Ca2CdAsBi (Cmc21) | SOGGA (remark: doubtful: it includes the strain energy of another functional's geometry) | formation energy -0.76 eV per atom
BiSbS4 (P1), P1-type order, 60% pairs of dissimilar atoms | rev-vdW-DF2 | formation energy -0.38 eV per atom
Ga4SeTe5 (Imm2) | SevenNet-l3i5 (machine-learned potential) | formation energy -0.18 eV per atom
Ru2Co4Ni (R3m) | PBEsol | formation energy 0.16 eV per atom
HfWO4 (I41md) | vdW-DF-cx (remark: doubtful: it includes the strain energy of another functional's geometry) | formation energy -2.72 eV per atom
TiFeBC (P4/nmm) | PBEsol (remark: not the ground state) | formation energy -0.45 eV per atom
Hf6NO (R-3) | HSE06 | formation energy -1.20 eV per atom
LaAg5 (F-43m) | r2SCAN+SOC | formation energy -0.19 eV per atom
SmNi3B2 (P6/mmm) | PBEsol | formation energy -0.40 eV per atom
Y4AlSb5 (I4/m) | HSE06 (remark: doubtful: it includes the strain energy of another functional's geometry) | formation energy -1.01 eV per atom
C6H8O4 (P-1) | r2SCAN+rVV10 | formation energy -0.49 eV per atom
SrCaSc4O8 (Amm2) | PBEsol | formation energy -3.46 eV per atom
Pb2CdSnS4 (Cmmm) | rMS-RPBEl (remark: doubtful: it includes the strain energy of another functional's geometry) | formation energy -0.34 eV per atom
GeF2O3S2 (P3121) | r2SCAN+D3(BJ) | formation energy -1.24 eV per atom
W2Pd3Pt3 (C222) | PET-OMat-S (machine-learned potential) | formation energy -0.18 eV per atom
Al3B5N5P3 (P3m1) | PET-MAD-S 1.6 (machine-learned potential) (remark: doubtful: it includes the strain energy of another functional's geometry) | formation energy -0.27 eV per atom
PtAgCu2Al6 (P3m1) | HSE06 | formation energy -0.37 eV per atom
Au5Si (Amm2) | PBEsol | formation energy 0.06 eV per atom
Ti2Cr (I4/mmm) | r2SCAN | formation energy 0.16 eV per atom
Ti2Co8Zn3InGa2 (I4/mmm) | mBEEF (remark: doubtful: it includes the strain energy of another functional's geometry) | formation energy -0.22 eV per atom
Y2OS2 (P4/nmm) | HSE06+D3(BJ) | formation energy -2.92 eV per atom
velikite (Cu2HgSnS4) | GAM | formation energy -0.19 eV per atom
ZrRhAgSn (F-43m) | PBEsol | formation energy -0.48 eV per atom
NaCoC4O4 (I-4m2) | HSE06 | formation energy -0.71 eV per atom
TlSbSeTe (R3m) | PET-OMAD-S (machine-learned potential) | formation energy -0.26 eV per atom
Pt3Ni3Cd2 (Pmmm) | PBEsol | formation energy -0.06 eV per atom
Pd5Ag2Te (I4mm) | MS-B86bl | formation energy -0.15 eV per atom
ScHfP (P4/nmm) | r2SCAN | formation energy -1.05 eV per atom
In3PAs2 (Imm2) | r2SCAN+SOC (remark: doubtful: it includes the strain energy of another functional's geometry) | formation energy -0.38 eV per atom
Nb2Se (C2/m) | MACE-MPA-0 (machine-learned potential) | formation energy -0.54 eV per atom
Ag2CdGeSe2Te2 (Fmm2) | SevenNet-0 (machine-learned potential) | formation energy -0.26 eV per atom
Ga2Se2Te (R3m) | rVV10 | formation energy -0.29 eV per atom